Q: What does HSE06 (relaxed in HSE06) give for amorphous indium gallium zinc oxide (In:Ga:Zn = 5:1:3 in atomic ratio) with interstitial oxygen (at a site where it rests at charge 0 as a peroxide ion, with O bonded to In at 2.15 Å, In at 2.15 Å, Ga at 2.33 Å, and O bonded to Ga at 1.91 Å, In at 2.51 Å) (remark: a learned potential made the glass; not checked against measurements, and a related check on crystals missed; the RPA puts such levels lower in energy; one site in one model)?
A: The charge-state transition level (0/-2) under the CBM is 0.72 eV.

Q: What does HISS give for interstitial O in amorphous InGaZnO4 (cooled at 3 K/ps) (at a site where it rests at charge 0 as a peroxide ion, with O bonded to In at 2.19 Å, In at 2.22 Å, Zn at 2.26 Å, and O bonded to Ga at 2.10 Å, Zn at 2.11 Å) (remark: a learned potential made the glass; not checked against measurements, and a related check on crystals missed; a single hole may be bound too weakly; one site in one model)?
A: The charge-state transition level (0/-1) under the CBM is 1.28 eV, the charge-state transition level (-1/-2) under the CBM is 1.98 eV, the charge-state transition level (0/-1) referenced to the VBM is 2.38 eV and the charge-state transition level (-1/-2) referenced to the VBM is 1.68 eV.

Q: What does HSE06 (relaxed in HSE06) give for amorphous indium gallium zinc oxide (In:Ga:Zn = 4:1:1 in atomic ratio) with interstitial oxygen (at a site where it rests at charge 0 as a peroxide ion, with O bonded to In at 2.12 Å, Ga at 2.18 Å, and O bonded to Zn at 1.97 Å, In at 2.12 Å) (remark: a learned potential made the glass; not checked against measurements, and a related check on crystals missed; one site in one model; includes a lasting rearrangement of the glass; a lower form of another sort isn't counted; the glass itself moved as HSE06 relaxed it)?
A: The charge-state transition level (0/-1) under the CBM is 0.88 eV, the charge-state transition level (-1/-2) under the CBM is 1.50 eV, the charge-state transition level (0/-1) referenced to the VBM is 1.42 eV and the charge-state transition level (-1/-2) referenced to the VBM is 0.80 eV.

Task: estimate the r²SCAN result for O-vacancy defect in a-In-Ga-Zn-O of metal composition In:Ga:Zn = 5:1:6 (atomic) (162-atom supercell, sample 4) (remark: a learned potential made the glass; not checked against measurements; the RPA puts such levels lower in energy; corrected for the glass's own relaxation; the neutral vacancy may ionise in a larger cell).
Answer: depth of the thermodynamic transition level ε(+2/0) below the CBM, using the most stable site for each charge -0.52 eV

Task: estimate the r2SCAN+rVV10 with spin–orbit coupling result for B-site Ti substitutional in a freestanding hexagonal BN sheet (remark: the conduction band edge is a weakly bound state; such values missed their lab check).
Answer: charge-state transition level (+1/0) under the CBM 4.08 eV

Task: estimate the HSE06 (relaxed in HSE06) result for O interstitial in amorphous Ga2O3 (where at net charge 0 the defect is a peroxide dumbbell, its two O ends bound to Ga at 1.93/2.05 Å and 1.85/2.02 Å respectively) (remark: a learned potential made the glass; not checked against measurements, and a related check on crystals missed; the RPA puts such levels lower in energy; one site in one model).
Answer: charge-state transition level (0/-2) under the CBM 1.84 eV

Task: estimate the HSE06 (relaxed in HSE06) result for the F_O defect in a-In-Ga-Zn-O with a cation ratio of In:Ga:Zn = 1:4:1 (O site with Ga–O = 1.82 Å, Zn–O = 1.96 Å and In–O = 2.08 Å before defect formation) (remark: a learned potential made the glass; not checked against measurements; one site in one model).
Answer: charge-state transition level (+1/-1) under the CBM -0.31 eV

Task: estimate the r²SCAN result for holes self-trapped as a peroxide in the +2 charge state in amorphous indium gallium oxide (In:Ga atomic ratio 2:1) (average for sites at the top of the valence band) (remark: a learned potential made the glass; not checked against measurements, and a related check on crystals missed).
Answer: charge-state transition level (+2/0) under the CBM 1.17 eV and charge-state transition level (+2/0) referenced to the VBM 0.29 eV

Q: What does HSE06 give for an interstitially incorporated O2 molecule in amorphous gallium-zinc oxide (Ga:Zn molar ratio of 1:1) (site bordering a void, geometry at charge 0: spin-triplet O2, both O atoms without metal bonds) (remark: a learned potential made the glass; not checked against measurements, and a related check on crystals missed; one site in one model)?
A: The charge-state transition level (0/-1) under the CBM is 0.69 eV.

Q: What does HSE06 give for O-vacancy defect in a-In-Ga-Zn-O of metal composition In:Ga:Zn = 10:1:1 (atomic) (O site adjacent to 3 × In, average of 6 such sites) (remark: a learned potential made the glass; not checked against measurements; the RPA puts such levels lower in energy; leaves out sites that trap nothing; some of its traps are shallow in r2SCAN, and may ionise in a larger cell)?
A: The +2/0 transition level below the conduction band, with both charges kept at one site is -0.09 eV.

Task: estimate the HSE06 result for holes self-trapped as a peroxide in the +2 charge state in amorphous gallium zinc oxide (Ga:Zn atomic ratio 2:1) (on atoms up to a few Å from a valence-band-edge O atom initially bound to Ga at 1.85 Å and to Zn at 1.91 and 1.94 Å) (remark: a learned potential made the glass; not checked against measurements, and a related check on crystals missed; one site in one model).
Answer: charge-state transition level (+2/0) under the CBM 2.74 eV and charge-state transition level (+2/0) referenced to the VBM 0.57 eV

Q: What does HISS give for a defect of charge +2 consisting of holes self-trapped as a peroxide in an amorphous oxide of indium, gallium and zinc in the atomic ratio 1:2:1 (within a few Å of an O site at EV, initially d(O–Ga) = 1.78 Å, d(O–Zn) = 1.96 Å and d(O–In) = 2.02 Å) (remark: a learned potential made the glass; not checked against measurements, and a related check on crystals missed; one site in one model; includes a lasting rearrangement of the glass)?
A: The charge-state transition level (+2/0) under the CBM is 2.35 eV and the charge-state transition level (+2/0) referenced to the VBM is 1.37 eV.

Task: estimate the HISS result for amorphous indium gallium zinc oxide (In:Ga:Zn = 2:3:1 in atomic ratio) with interstitial oxygen (peroxo site, q = 0 geometry: d(O–In) = 2.13 and 2.19 Å, d(O′–Ga) = 2.00 Å, d(O′–Zn) = 2.01 Å) (remark: a learned potential made the glass; not checked against measurements, and a related check on crystals missed; a single hole may be bound too weakly; one site in one model).
Answer: charge-state transition level (0/-1) under the CBM 0.23 eV, charge-state transition level (-1/-2) under the CBM 2.17 eV, charge-state transition level (0/-1) referenced to the VBM 3.39 eV and charge-state transition level (-1/-2) referenced to the VBM 1.45 eV

Q: What does r²SCAN give for interstitial O in amorphous In-Ga oxide (In:Ga = 3:1) (at a site where it rests at charge 0 as a peroxide ion, with O bonded to In at 2.20 Å, In at 2.24 Å, and O bonded to Ga at 1.89 Å, In at 2.14 Å) (remark: a learned potential made the glass; not checked against measurements, and a related check on crystals missed; a single hole may be bound too weakly; one site in one model)?
A: The charge-state transition level (0/-1) under the CBM is 0.37 eV, the charge-state transition level (-1/-2) under the CBM is 0.48 eV, the charge-state transition level (0/-1) referenced to the VBM is 0.89 eV and the charge-state transition level (-1/-2) referenced to the VBM is 0.78 eV.

Q: What does HISS give for the N_O defect in a-In-Ga-Zn-O with a cation ratio of In:Ga:Zn = 2:1:1 (4-fold O site, pre-defect distances 1.99/2.02 Å to Zn and 2.15/2.17 Å to In) (remark: a learned potential made the glass; not checked against measurements, and a related check on crystals missed; a single hole may be bound too weakly; one site in one model)?
A: The charge-state transition level (+1/0) under the CBM is 2.11 eV, the charge-state transition level (0/-1) under the CBM is 1.34 eV, the charge-state transition level (+1/0) referenced to the VBM is 1.14 eV and the charge-state transition level (0/-1) referenced to the VBM is 1.90 eV.

Q: What does r²SCAN give for the Cl_O defect in a-In-Ga-Zn-O with a cation ratio of In:Ga:Zn = 1:3:2 (O site, d(Ga–O) = 1.84, 1.85 Å and d(Zn–O) = 1.99 Å in the defect-free cell) (remark: a learned potential made the glass; not checked against measurements; one site in one model; includes a lasting rearrangement of the glass)?
A: The charge-state transition level (+1/-1) under the CBM is -0.37 eV.